Calculated properties

crystal, symmetry, case, theory, DOS near EF (about ±0.4 eV) [states/eV per atom]
Ta4Ga2N, Pbam, "neutral N vacancy defect (v(N)), supercell size: 28 atoms", r2SCAN+SOC, 0.459
TaW2Mo, F-43m, "neutral Mo-on-W antisite (next to 4 Mo and 4 W), 32-atom cell", r2SCAN, 0.437